r2SCAN+rVV10 run on amorphous Ge44Si23Se33 (remark: a learned potential made the glass) finished: density = 4.279 g/cm³, Young's modulus = 51.0 GPa, mean coordination = 3.35, mean bond length = 2.416 Å, formation energy = -0.0421 eV/atom
DFT-r2SCAN run on a-Si0.7B0.16Mg0.14O0.41N0.913 (remark: a learned potential made the glass) finished: static dielectric constant = 7.48
r2SCAN with HSE06's shift run on a-Hf0.61Y0.39O1.268N0.358 (remark: a learned potential made the glass) finished: calculated Tauc gap = 3.91 eV, refractive index at 633 nm = 2.202
DFT-r2SCAN run on amorphous 36Sc2O3·52.9HfO2·11La2O3 (remark: a learned potential made the glass) finished: static dielectric constant = 20.8
DFT-r2SCAN run on amorphous 26.6Ga2O3·36.7SiO2·36.7ZnO (remark: a learned potential made the glass) finished: static dielectric constant = 9.01
r2SCAN with HSE06's shift run on amorphous 72HfO2·28MgO (remark: a learned potential made the glass) finished: calculated Tauc gap = 5.62 eV, refractive index at 633 nm = 1.993
DFT-r2SCAN run on a-Zr0.93La0.07O0.983N0.655 (remark: a learned potential made the glass) finished: static dielectric constant = 27.2
r2SCAN with HSE06's shift run on a-Si52C38H10 (mass density 2.221 g cm⁻³) (remark: a learned potential made the glass; this method failed a lab check: refractive index) finished: refractive index at 633 nm = 2.764
DFT-r2SCAN run on Ni57Ta43 metallic glass (remark: a learned potential made the glass) finished: density = 13.39 g/cm³, mean coordination = 12.3, mean bond length = 2.698 Å, formation energy = -0.128 eV/atom
DFT-r2SCAN run on amorphous Ta62Y38 oxide (remark: a learned potential made the glass) finished: static dielectric constant = 19.0
r2SCAN+rVV10 run on amorphous 43.3GeO2·34TiO2·3.1Nb2O5·19.6TeO2 (remark: a learned potential made the glass) finished: density = 4.286 g/cm³, Young's modulus = 67.5 GPa, mean coordination of the cations = 4.52, mean bond length = 1.849 Å, formation energy = -2.18 eV/atom
r2SCAN+rVV10 run on amorphous 45.1SiO2·39.3CaO·15.6Al2O3 (remark: a learned potential made the glass) finished: density = 2.816 g/cm³, Young's modulus = 87.8 GPa, mean coordination of the cations = 4.80, mean bond length = 1.993 Å, formation energy = -3.21 eV/atom
r2SCAN with HSE06's shift run on amorphous Ta93Ti7 oxide (remark: a learned potential made the glass) finished: calculated Tauc gap = 4.52 eV, refractive index at 633 nm = 2.124
DFT-r2SCAN run on Co55Fe11B34 metallic glass (remark: a learned potential made the glass) finished: density = 7.790 g/cm³, mean coordination = 11.9, mean bond length = 2.340 Å, formation energy = -0.0374 eV/atom
DFT-r2SCAN run on amorphous 44.9Ta2O5·55.1SrO (remark: a learned potential made the glass) finished: static dielectric constant = 16.1
DFT-r2SCAN run on amorphous 48.5HfO2·22La2O3·21.2Sc2O3·8.3Ta2O5 (remark: a learned potential made the glass) finished: static dielectric constant = 22.1
r2SCAN+rVV10 run on amorphous Al69Ti24Hf7 oxide (remark: a learned potential made the glass) finished: density = 3.961 g/cm³, Young's modulus = 158 GPa, mean coordination of the cations = 4.99, mean bond length = 1.875 Å, formation energy = -3.27 eV/atom
r2SCAN with HSE06's shift run on amorphous 55.5In2O3·26.4Ga2O3·18.2SiO2 (remark: a learned potential made the glass) finished: refractive index at 633 nm = 1.976
DFT-r2SCAN run on a-Ge44As8Te24Se24 (remark: a learned potential made the glass) finished: static dielectric constant = 22.5
r2SCAN+rVV10 run on a-Si0.6Al0.2B0.2O0.554N0.831 (remark: a learned potential made the glass) finished: density = 2.725 g/cm³, Young's modulus = 165 GPa, mean coordination of the cations = 3.84, mean bond length = 1.691 Å, formation energy = -1.76 eV/atom
r2SCAN with HSE06's shift run on amorphous Si40Se60 (remark: a learned potential made the glass) finished: refractive index at 1550 nm = 2.242
r2SCAN+rVV10 run on amorphous 36.1Ta2O5·34SiO2·29.9SrO (remark: a learned potential made the glass) finished: density = 5.934 g/cm³, Young's modulus = 71.8 GPa, mean coordination of the cations = 5.59, mean bond length = 2.092 Å, formation energy = -3.09 eV/atom
DFT-r2SCAN run on amorphous Ge29As8S35Se28 (remark: a learned potential made the glass) finished: static dielectric constant = 8.88
r2SCAN with HSE06's shift run on amorphous Hf92Al8 oxynitride with 49% N (remark: a learned potential made the glass) finished: calculated Tauc gap = 3.40 eV, refractive index at 633 nm = 2.442
r2SCAN+rVV10 run on a-Si0.62Mg0.17B0.11Al0.1O1.255N0.314 (remark: a learned potential made the glass) finished: mean bond length = 1.728 Å, formation energy = -2.52 eV/atom
r2SCAN+rVV10 run on amorphous Ge50As19Se31 (remark: a learned potential made the glass) finished: density = 4.940 g/cm³, Young's modulus = 42.8 GPa, mean coordination = 3.22, mean bond length = 2.473 Å, formation energy = -0.0248 eV/atom
DFT-r2SCAN run on a-Ge17Sb35Se48 (remark: a learned potential made the glass) finished: static dielectric constant = 22.3
DFT-r2SCAN run on amorphous Si64Ba36 oxide (remark: a learned potential made the glass) finished: static dielectric constant = 8.39
DFT-r2SCAN run on amorphous Ge28Se43Te29 (remark: a learned potential made the glass) finished: static dielectric constant = 12.6
r2SCAN with HSE06's shift run on amorphous 68.1Ta2O5·31.9BaO (remark: a learned potential made the glass) finished: calculated Tauc gap = 4.81 eV, refractive index at 633 nm = 2.022
r2SCAN+rVV10 run on a-Ge24Sb46Te30 (remark: a learned potential made the glass) finished: density = 5.912 g/cm³, Young's modulus = 32.2 GPa, mean coordination = 3.06, mean bond length = 2.782 Å, formation energy = 0.0874 eV/atom
r2SCAN with HSE06's shift run on a-Si18B49C16H17 (mass density 2.239 g cm⁻³) (remark: a learned potential made the glass; this method failed a lab check: refractive index) finished: refractive index at 633 nm = 3.199